Calculated properties

1. GaN, Li–P complex (Li_Ga–P_N), charge -2, C3v symmetry, local vibrational mode: the 7th highest of 7, in a phonon gap: r2SCAN (remark: its lab check passed, but had no case like this) harmonic isotope shift for ⁷Li → ⁶Li substitution at the defect Li site 3.0 cm⁻¹
2. ZnO, Ag–Li complex (Ag_Zn–Li_i), charge 0, Cs symmetry, local vibrational mode: the highest of 6: r2SCAN (remark: its lab check passed, but had no case like this) harmonic isotope shift for ⁷Li → ⁶Li substitution at the defect Li site 44.1 cm⁻¹